| formula | system | theory | shortest O-Cu bond length between adsorbate and surface [Å] |
|---|---|---|---|
| OH adsorbed on the bare (111) facet of Cu | coverage 1.14 per nm², intact | rev-vdW-DF2 | 2.02 |